PBEsol ΔSCF on r2SCAN+rVV10 geometries predicts that a surface Ru atom (bonded to 9 Ru, and to W of the adsorbate; 1.3 Å below the adsorbate-free surface's top heavy atom) beside reacted WCl6 (split into Cl4W (on O and Ru) and 2 × Cl (on Ru)) on O-precovered Ru(0001) (0.25 ML, hcp sites, 2×2) (adsorbate coverage of 0.99 per nm²) (remark: its lab check passed, but had no case like this; other products may be lower) has a Ru 3d5/2 core-level binding energy relative to EF (calibrated against one experimental peak) of 279.81 eV and an EB(Ru 3d5/2) − EB(substrate Ru 3d5/2) of -0.18 eV. r2SCAN ΔSCF on r2SCAN+rVV10 geometries gives a Ru atom (in O4Ru; bonded to 4 O) of reacted RuO4 (inserted into a surface Si-Si bond) on clean Si(100)-p(2×2) surface with asymmetric dimers (adsorbate coverage of 0.85 per nm²) (remark: its lab check passed, but had no case like this; its calibration, in a metal, may not carry over; other products may be lower; less sure, as electrons probably drifted into a level that the hole pulls down; about the mean of a spin-split line; less sure for a transition metal in a compound) a Ru 3d5/2 binding energy (referenced to the vacuum level of the adsorbate-free surface, calibrated to one measured line) of 285.96 eV. PBEsol ΔSCF on r2SCAN+rVV10 geometries predicts that a Ru atom (bonded to 4 O) of intact adsorbed RuO4 on dimer-reconstructed Si₀.₅Ge₀.₅(100) bearing OH on Si and H on Ge in all dimers, in an alternating left-right pattern along the row (adsorbate coverage of 0.82 per nm²) (remark: its lab check passed, but had no case like this; one random arrangement of the alloy; its calibration, in a metal, may not carry over; at best metastable, as a reacted form is lower; a bond of the surface opens; less sure, as electrons probably drifted into a level that the hole pulls down; functionals disagree widely; less sure for a transition metal in a compound) has a Ru 3d5/2 binding energy (referenced to the vacuum level of the adsorbate-free surface, calibrated to one measured line) of 288.06 eV. r2SCAN ΔSCF on r2SCAN+rVV10 geometries gives a Ru atom (bonded to 7 C) of intact adsorbed tricarbonyl(1,3-cyclohexadiene)ruthenium on ZrO₂(1̄11) (monoclinic, hydroxylated, bridging OH at 4.5 nm⁻²) (adsorbate coverage of 0.75 per nm²) (remark: its lab check passed, but had no case like this; its calibration, in a metal, may not carry over; less sure for a transition metal in a compound) a Ru 3d5/2 binding energy (referenced to the vacuum level of the adsorbate-free surface, calibrated to one measured line) of 286.97 eV. r2SCAN ΔSCF on r2SCAN+rVV10 geometries gives a Ru atom (in a molecule with no bond to the surface; bonded to 7 C) of intact adsorbed tricarbonyl(1,3-cyclohexadiene)ruthenium on (0001)-oriented α-Al₂O₃ with its surface hydroxylated to 15.3 bridging OH per nm² (adsorbate coverage of 0.73 per nm²) (remark: its lab check passed, but had no case like this; its calibration, in a metal, may not carry over; less sure for a transition metal in a compound) a Ru 3d5/2 binding energy (referenced to the vacuum level of the adsorbate-free surface, calibrated to one measured line) of 286.56 eV. RPBE ΔSCF on r2SCAN+rVV10 geometries gives a Ru atom (bonded to 4 O) of intact adsorbed RuO4 on bare Al(111) (coverage 0.91 per nm²) (remark: its lab check passed, but had no case like this; its calibration, in a metal, may not carry over; at best metastable, as a reacted form is lower; less sure for a transition metal in a compound) a Ru 3d5/2 core-level binding energy relative to EF (calibrated against one experimental peak) of 281.83 eV.